Simulation summary

bare (-111) surface of monoclinic HfO2, reaction MeOH → OMe* + H* (dissociative adsorption), computational cell spanning 1.31 nm^2
functional: transition-state theory on HSE06-D3(BJ)//r²SCAN+rVV10
remark: r2SCAN+rVV10 missed its lab check on barriers
common logarithm of the rate coefficient in s⁻¹ for reaction from the adsorbed state at T = 100 °C: 9.8
common logarithm of the rate coefficient in s⁻¹ for reaction from the adsorbed state at T = 200 °C: 10.3
common logarithm of the rate coefficient in s⁻¹ for reaction from the adsorbed state at T = 300 °C: 10.7
common logarithm of the rate coefficient in s⁻¹ for reaction from the adsorbed state at T = 400 °C: 11.0

alpha-cristobalite SiO2 (101) surface carrying 4.9 × 10¹⁴ single silanols/cm², band of the wag of CH2 bonded to C and N (mixed with the umbrella of CH3 bonded to C; 4 modes per cell) at the reacting site after the step O-H* + Hf(NEt2)4 → O-Hf(NEt2)3* + HNEt2, slab model with a cell area of 1.6 nm²
functional: DFT (PBEsol)
remark: not checked against measurements; the product may have lower forms
out-of-plane IR intensity per cell: 32 km/mol

bixbyite In2O3 (space group Ia-3), vanadium (V, which isn't a vacancy) on In's site, charge 0, spin 1, on the In site with 6 O at a mean 2.19 Å, about C2 symmetry, nucleus: In with 6 O at 2.13 to 2.24 Å, 3.82 Å from the atom with the most spin, mean of 2 alike
functional: hybrid DFT (HSE06)
remark: the isotropic part lacks core polarization
¹¹⁵In isotropic hyperfine constant: 13.5 MHz
anisotropic ¹¹⁵In hyperfine interaction constant b (A∥ = a + 2b): 0.59 MHz

clean Cu(100), Cl atom (in Cl2HSi; bonded to Si) of reacted SiHCl3 (split into Cl2HSi (on Cu) and Cl (on Cu)), at a coverage of 0.99/nm²
functional: r²SCAN+rVV10
remark: other products may be lower
Cl–Si bond length: 2.07 angstrom
Δz above the uppermost heavy atom of the adsorbate-free surface: 3.4 angstrom

reaction Ru(dmpd)2* → Ru(CH3C(CH)CHC(CH2)CH3)(dmpd)* + H* on Ru(0001) precovered with 10.1 H per nm², 1.59 nm² cell, dmpd: 2,4-dimethylpentadienyl
functional: optB88-vdW//rev-vdW-DF2
remark: the same calculation in rev-vdW-DF2 missed its lab check on clean surfaces' barriers; the search may have missed a lower arrangement of the layer; any barrier to entering the layer is left out
apparent activation barrier, referenced to the gas-phase reactant: -0.80 eV

B substituted at the Ni position in non-crystalline Ni50Ta50, site-averaged
functional: PBEsol on r²SCAN geometries
remark: not checked against measurements; a learned potential made the glass; only 2 sites gave a value
substitution energy relative to bulk B and bulk Ni: 0.18 eV

single Sc impurity on a lattice site in the uppermost plane of the stepped (211) surface of Rh
functional: BEEF-vdW on rescaled rev-vdW-DF2 geometries
remark: the same calculation in rev-vdW-DF2 missed its lab check on pure metals
substitution energy of Sc for Rh relative to bulk Sc and bulk Rh: -2.64 eV
E_segr from a like site at 4.5 Å depth to this site (negative if exothermic): -0.67 eV

(NH2 + H)/AlN(10-10) at a coverage of one NH2 on each surface Al and one H on each surface N, reaction N-AlMe2* + NH2 → N-AlMe(CH2)* + NH3 (hydrogen abstraction by a radical; following N-H* + AlMe3 → N-AlMe2* + CH4; the grafted Al is bonded to one N and one NH2 of the surface), computational cell spanning 0.93 nm^2
functional: transition-state theory on HSE06-D3(BJ)//r²SCAN+rVV10
remark: not checked against measurements
common logarithm of the rate coefficient in s⁻¹ for reaction from the adsorbed state at T = 300 °C: 10.1
common logarithm of the rate coefficient in s⁻¹ for reaction from the adsorbed state at T = 400 °C: 10.4

polar orthorhombic (Pca21) ZrO2, (011) film, biaxial strain ε = -3%, lowest-lying unconstrained +P to −P path found, 32 f.u.
functional: DFT-LDA
remark: not checked against measurements; the path passes a structure below both polar states
polarization reversal barrier: 6.1 meV per formula unit

bare α-Al2O3(0001), band of the rock of CH3 bonded to Si (the lower in wavenumber of 2 such; one mode per cell) at the reacting site after the step SiMe2(NMe2)2 → SiMe2(NMe2)* + NMe2*, 1.4 nm² cell
functional: rev-vdW-DF2
remark: such values missed their lab check in r2SCAN+rVV10; other bonds also changed, which the equation doesn't show; the product may have lower forms
ν̃_harm: 755 cm^-1

amorphous Ga-Zn-O with Ga:Zn = 1:1, Zn atom (bonded to 4 O; 2.54 Å from the defect) at interstitial H (charge -1; as a hydroxyl; nearest metals Zn at 2.5 Å, Ga at 2.5 Å, Zn at 2.5 Å, Ga at 2.6 Å and Ga at 3.0 Å)
functional: DFT (r2SCAN)
remark: not checked against measurements; a learned potential made the glass; metals trap two of the electrons; includes a lasting rearrangement of the glass; without the cell's charged background, about 0.2 eV higher per unit of positive charge; with the core hole its sign may differ
initial-state Zn 1s core-level shift (CLS) from the mean Zn binding energy in the defect-free film: 0.36 eV
defect-induced initial-state shift in the Zn 1s binding energy of the same atom: 0.56 eV

monoclinic indium gallium zinc oxide (space group P2/m), Ga–vacancy defect pair (Ga_Zn–v_In), cation-ordered model, 6-fold O-coordinated In site, mean neighbour distance 2.19 Å, spin moment 1 μB at charge -1 and 0 μB at charge -2
functional: HISS
remark: such values missed their lab check
classical (Franck-Condon) emission energy for radiative electron capture at charge -1: 0.80 eV
vertical absorption energy for exciting an electron from the defect at charge -2 to the conduction band: 3.45 eV
vertical transition energy for radiative hole capture, initial charge state -2: 0.59 eV
Franck-Condon photoionization energy for hole release from charge -1: 3.24 eV

trigonal niobium subnitride (space group P-31m), vacancy-mediated migration of Na, on the Nb sublattice, in a pair with one Nb vacancy
functional: RPBE on r²SCAN geometries
remark: not checked against measurements
vacancy–solute binding energy, positive for attraction: 0.40 eV

one Mg atom on a perfect GaS monolayer without a substrate
functional: r²SCAN+rVV10
remark: this method missed its lab check; the highest hop lies on one face, not in the crossing
transition-state energy relative to the isolated atom, for passage through the sheet: 1.13 eV
transition-state energy of through-layer migration, bulk magnesium as reference: 2.94 eV

amorphous phase of In-Ga-Zn-O with 5:1:6 cation stoichiometry, O atom (bonded to 1 Ga and 2 Zn; 3.37 Å from the defect) at an O vacancy (charge +2; the missing O was bonded to 1 In and 3 Zn; nearest metals Zn at 2.2 Å, In at 2.3 Å, Zn at 2.3 Å, Zn at 2.9 Å and Zn at 3.7 Å)
functional: HSE06 on r²SCAN geometries
remark: such values missed their lab check; a learned potential made the glass; includes a lasting rearrangement of the glass
¹⁷O quadrupole coupling C_Q (eQV_zz/h): 5.17 MHz

tungsten on the gallium site with added hydrogen near the interface of a-SiO2 on a-InGaZnO4, 0.3 Å into the a-InGaZnO4 from interface 1
functional: DFT (r2SCAN)
remark: one site in one model; one charge is only metastable; the glass itself may hold the carrier; the passivant doesn't stay bonded at the defect; its depth differs with its charge; not checked against measurements
(+3/+2) charge transition level above the VBM of amorphous InGaZnO4: 1.66 eV

bilayer of α-In2Se3-type In2Te3 (fourfold side up) on α-In2Se3-type In2Te3 (fourfold side down) midway between AbBcA BaCcB and AbBcA CbAaC stacking, registry given bottom first, anions in caps
functional: HSE06-D3(BJ) on r²SCAN+rVV10 geometries
remark: not checked against measurements; a layer's own planes slip at some shifts, so it may keep its form only by symmetry; sensitive to the layer spacing, which this method didn't relax
stacking energy ΔE_stack relative to the AbBcA BaCcB registry: 46.42 meV per unit cell

bixbyite yttrium(III) oxide, Bi atom occupying an Y lattice site (Bi_Y), charge 0, on the Y site with 6 O at 2.28 Å, atom: O with 3 Y at 2.24 to 2.34 Å and 1 Bi at 2.37 Å, 2.4 Å from the defect
functional: r²SCAN ΔSCF
remark: such values missed their lab check
O 1s core-level binding energy shift from the defect-free crystal: -0.06 eV
initial-state contribution to the O 1s core-level shift relative to the perfect crystal: 0.21 eV
final-state relaxation contribution to the O 1s BE shift from the perfect-lattice value: -0.27 eV

clean InN(000-1)-(2×2) surface with In adatoms, reaction In(CH3)3(g) → In(CH3)2* + CH3* (dissociative adsorption; In(CH3)2 goes to the N rest atom and CH3 to the In adatom) at an adatom and the nearest rest atom (bare In and bare N), 1.30 nm² simulation cell
functional: r²SCAN+rVV10
ZPE(adsorbed state before reaction) − ZPE(separated reactants): 0.00 eV
ΔZPE of reaction (separated reactants → product): 0.03 eV

hexagonal gallium(III) nitride, Cd–Mg defect pair (Cd_Ga–Mg_Ga), spin magnetic moments of 2 and 1 μB in charge states 0 and -1, respectively
functional: hybrid DFT (HSE06)
remark: from an extrapolated curve; such values missed their lab check
Franck–Condon relaxation energy in charge state 0 after a vertical transition from charge state -1: 0.27 eV
Huang–Rhys factor in charge state 0, starting from the geometry of charge state -1: 6.0

B20 ruthenium monosilicide, Li at an interstitial site (Li_i)
functional: r²SCAN with HSE06 band edges
remark: an unsure finite-size correction; a lower state may be missing; spin-orbit coupling matters here, and is left out; a level near a band edge may be too shallow; may be too deep; only probably shallow; this method missed its lab check
E(+/0) - E_VBM: 0.65 eV
E_CBM - E(+/0): 0.09 eV

interstitial fluorine in an a-ZrO2 stack contacted on both sides by TiN(001) electrodes, with an O excess of 5.2 nm⁻², d = 2.4 Å from the electrode's outermost plane, interface 1, 8.6×10¹³ cm^-2
functional: DFT (r2SCAN)
remark: one site in one model; only metastable here
ΔN_Bader of the electrode due to the defect (positive for electrons gained): -0.41
minimum bond length at the F atom (F–Zr bond): 1.920 angstrom
Bader effective charge of the F atom (negative = electrons gained): -0.74 e

wurtzite AlN with Mg on 4.17% of the cation sites and Ge on 4.17% of the cation sites, stress-free, one quasi-random Al44Mg2Ge2N48 cell, uniform polarization reversal through the layered hexagonal structure
functional: DFT (r2SCAN)
remark: the same calculation in r2SCAN+rVV10 missed its lab check; real films switch at far lower fields
intrinsic coercive field for forward switching, from the steepest slope of the energy path: 32.8 MV/cm
intrinsic coercive field from max. dE/dP along the path, backward switching: 33.4 MV/cm

2H-molybdenum(IV) sulfide (space group P6_3/mmc), C–W defect pair (C_S–W_Mo), 2H polytype, at the measured lattice, charge 0, atom: Mo with 1 C at 2.02 Å and 5 S at 2.41 to 2.44 Å, 2.0 Å from the defect
functional: DFT (r2SCAN)
ground-state q_Bader(Mo): 1.32 e
shift in the QTAIM atomic charge of Mo from its value in the defect-free crystal: 0.06 e

diffusion of the pair of substitutional As and a vacancy on Si sites along the Σ19 (331)[1-10] symmetric tilt grain boundary in diamond-cubic Si, charge state 0
functional: DFT (PBEsol)
remark: not checked against measurements
migration energy along [1-10]: 1.42 eV
migration energy along [11-6]: 1.81 eV
lowest-direction migration energy relative to bulk: 0.45 eV
migration barrier in the easiest direction minus the bulk's, plus the segregation energy: -0.48 eV

the gas-phase ion-pair formation e⁻ + Zr(SiH3)(NMe2)3 → Zr(NMe2)3⁺ + SiH3⁻ + e⁻
functional: PBE0-D3(BJ)//ωB97X-D3(BJ)
remark: not checked against measurements
thermodynamic threshold (T = 0 K): 6.65 eV

tetragonal Ru2Al3 (space group I4/mmm), vacancy-mediated migration of Fe, on the Ru sublattice, in a pair with one Ru vacancy
functional: DFT (r2SCAN)
iron Bader net charge in the minimum-energy state: -1.13 e
μ(Fe) in the lowest-energy state: 2.22 Bohr magnetons
ΔV_rel (ground state): -1.8 Å3
minimum Fe-Al distance in the ground state: 2.56 angstrom
minimum Fe-Ru distance in the ground state: 2.72 angstrom

As2Se3 glass, reaction As-Se + NH3 → As-NH2 + H-Se of one molecule with one As-Se bond, one bond chosen as representative, 2.41 Å long, coordination 3 Se at the attacked As and 2 As at the leaving Se, angle at that Se 94°
functional: transition-state theory on r²SCAN+rVV10
remark: not checked against measurements; a learned potential made the glass; other bonds change too; a higher saddle may lie on the way; no tunnelling or back reaction
base-10 logarithm of the per-bond reaction rate in s⁻¹ under equilibrium with the gas phase (p = 1 bar, T = 400 °C): -4.8
base-10 logarithm of the per-bond reaction rate in s⁻¹ under equilibrium with the gas phase (p = 1 bar, T = 900 °C): -0.2

amorphous Ga-Zn-O with Ga:Zn = 1:5, O atom (bonded to 1 Ga and 2 Zn; 2.56 Å from the defect) at an O vacancy holding one H (charge -1; as H on metal; the missing O was bonded to 1 Ga and 3 Zn; nearest metals Ga at 1.7 Å, Zn at 1.8 Å, Zn at 2.3 Å, Zn at 2.6 Å and Zn at 3.1 Å)
functional: DFT (r2SCAN)
remark: such values missed their lab check; a learned potential made the glass; it may ionize in a larger cell; metals trap two of the electrons, and in HSE06 such forms are almost never as stable as charge +1
¹⁷O quadrupole coupling C_Q (eQV_zz/h): 4.35 MHz
ηQ: 0.65

amorphous In-Ga-Zn oxide (In:Ga:Zn = 2:1:2), O atom (bonded to 2 In and 1 Zn; 2.73 Å from the defect) at an O vacancy holding two H (charge 0; as two H on metals; the missing O was bonded to 3 In and 1 Zn; nearest metals In at 2.0 Å, Zn at 2.1 Å, In at 2.2 Å, In at 2.3 Å and Zn at 3.6 Å)
functional: DFT (r2SCAN)
remark: such values missed their lab check; a learned potential made the glass
¹⁷O quadrupole coupling C_Q (eQV_zz/h): 2.92 MHz
ηQ: 0.47

monoclinic gallia, C–vacancy defect pair (C_O–v_O), at O sites with 3 Ga neighbors (average 1.91 Å) and 4 Ga neighbors (average 2.01 Å), spin moment 1 μB in the -1 charge state and 0 μB in the -2 charge state, with the -2 charge state in a metastable structure
functional: DD-r²SCAN
remark: one charge is never the lowest (negative U); such values missed their lab check
vertical absorption energy for exciting an electron from the defect at charge -2 to the conduction band: 1.96 eV

amorphous Ga-Zn-O with Ga:Zn = 5:1, O atom (bonded to 3 Ga; to 2 Ga without the defect; 3.46 Å from the defect) at an O vacancy holding two H (charge 0; as two H on metals; the missing O was bonded to 3 Ga; nearest metals Ga at 1.9 Å, Ga at 2.1 Å, Ga at 2.6 Å, Ga at 3.0 Å and Ga at 3.4 Å)
functional: HSE06 on r²SCAN geometries
remark: such values missed their lab check; a learned potential made the glass
¹⁷O quadrupole coupling C_Q (eQV_zz/h): 5.25 MHz